Simulation summary

compound, symmetry, case, theory, remark, result
CaY2SnO6 (calcium yttrium tin oxide), R3, "biaxial ε_∥ = +3%, (10-10) plane", r2SCAN meta-GGA, without LO-TO splitting, maximum zone-center phonon frequency (no LO-TO splitting) 578 1/cm
LuZnAsO, P4/nmm, -, DFT (PBEsol), doubtful: two programs disagree under PBEsol, lattice contribution to the c-axis thermal conductivity at 300 K 2.205 W/mK
Al7P4Sb3, R3, -, DD-r²SCANH, -, calculated band gap 2.09 eV
Rb3MoO3F3, R3, -, DFT-LDA, -, ΔE_f -2.72 eV/atom
BeHgZn2S4 (beryllium mercury zinc sulfide), R3m, -, DFT (PBEsol), -, orientationally averaged effective hole mass (harmonic average) 0.453 m_e; G_VRH 30.23 GPa; E_Hill 79.93 GPa; second-order elastic constant C11 112.0 GPa; second-order elastic constant C12 49.57 GPa
TlPd5As, P4/mmm, -, r2SCAN meta-GGA, -, volume 16.5 A^3/atom
Ti-Pd-Cd compound TiPd2Cd, P4/mmm, -, TM, doubtful: it includes the strain energy of another functional's geometry, ΔE_f -0.49 eV/atom
perovskite potassium metatantalate, -, "+5.4% shear, axes [001] and [110]", DFT (PBEsol), doubtful: two programs disagree under PBEsol, lowest zone-center optical phonon frequency (negative if imaginary) -40.93 1/cm